DFT results

Task: estimate the r2SCAN result for a neutral Ca-on-Bi antisite (Ca_Bi) in Bi₃Ca₅ (P6₃/mcm) (32-atom host supercell).
Answer: average outward displacement of the defect's nearest neighbors 0.088 Å and greatest distance moved by any host atom 0.661 Å

Q: What does r2SCAN give for a neutral missing Sn atom (V_Sn) (next to 2 Mg and 10 Sn) in MgSn₅ (P-62m) (36-atom host supercell) (remark: doubtful: the cells may differ in a second way, such as a distortion that only some of them made, so their differences needn't come from the stated change)?
A: The average outward displacement of the defect's nearest neighbors is -0.069 Å and the greatest distance moved by any host atom is 0.339 Å.